Calculated properties

Calculations on tetragonal ZnCoRhV (space group I-4m2) (under an applied pressure of 20 GPa) with r²SCAN (remark: without LO-TO splitting) yield a highest Γ-point phonon frequency of 291 cm-1.